Computed values

PBE predicts that ordered Ge₀.₆Si₀.₄ [R3m] has a calculated minimum direct energy gap of 0.446 eV.